| formula | symmetry | case | theory | d_min(O–Ge), q = 0 [angstrom] | O off-site displacement, q = 0 [angstrom] | d_min(O–Ge), q = -2 [angstrom] | O off-site displacement, q = -2 [angstrom] |
|---|---|---|---|---|---|---|---|
| cristobalite-like GeSe2 | I-42d | O on Se's site | r2SCAN+rVV10 | 1.81 | 0.74 | 1.81 | 0.72 |